NiAuSn2 in P-3m1
functional: r2SCAN
average volume per atom: 20 Å³/atom

CrB-type zirconium monosilicide, (0 1 0) surface plane
functional: r2SCAN+rVV10
work function Φ: 3.2 eV